crystal & space group & case & functional & remark & result \\
\hline
dolomite-type BaTi(BO$_{3}$)$_{2}$ & - & (10-17) surface plane & r2SCAN & - & surface formation energy 0.68 J/m² \\
TiGeTe4 & P2/m & - & r2SCAN+D4 & - & compression modulus 30 GPa \\
ordered Mg$_{0.25}$Cd$_{0.75}$Te & P-43m, No. 215 & $\mathrm{Ag_{i}}$ defect & r2SCAN+rVV10 & - & binding energy of a single interstitial Ag atom -1.97 eV; volume occupied by a single inserted Ag atom 22.7 Å3 \\
Sc$_{5}$HfRh$_{6}$ & Cmmm, No. 65 & - & r2SCAN & - & shear modulus G 48 GPa; elastic modulus (E) 130 GPa \\
ZrCuGa$_{2}$ & P4/mmm, No. 123 & (221) surface plane & r2SCAN & - & surface formation energy 1.68 J/m² \\
layered perovskite Rb$_{2}$MnF$_{4}$ & - & - & r2SCAN+U & - & net spin moment 0.00 μB/atom \\
ZrTiAs & Pnma, No. 62 & - & r2SCAN+rVV10 & - & ΔE$_{f}$ -1.12 eV per atom \\
Ni3AlO6 & R3 & - & r2SCANh & - & cell volume per atom 8.8 Å³/atom \\
Ni6NdGe4 & P-6m2 & - & LDA & 4f moments left out & net spin moment 0.00 μB/atom \\
Zr$_{2}$CuAs & P2$_{1}$/m, No. 11 & - & r2SCAN & - & shear modulus G 82 GPa; elastic modulus (E) 205 GPa \\
layered hexagonal MgMoN$_{2}$ & - & - & r2SCAN+rVV10 & - & ΔE$_{f}$ -0.76 eV per atom \\
Dy$_{3}$U$_{2}$Ru$_{4}$ & C2/m, No. 12 & (10-1) surface plane & r2SCAN & - & surface formation energy 1.31 J/m² \\
CaNi2Ge2 & I4/mmm & (103) surface, no spin & r2SCAN & - & workfunction 3.95 eV \\
CaNiSi & P4/nmm, No. 129 & - & r2SCAN & - & shear modulus G 43 GPa; elastic modulus (E) 105 GPa \\
BaY$_{2}$S$_{4}$ & Pnma, No. 62 & (101) surface plane & r2SCAN & - & surface formation energy 0.75 J/m² \\
EuBN & Cmcm & - & r2SCAN & - & maximum local moment m$_{max}$ 6.41 Bohr magnetons; magnetic polarization J 0.00 T; absolute spin polarisation at the Fermi level 0.00 %; energy advantage of parallel spin alignment over the best alternative arrangement -18 meV per magnetic atom \\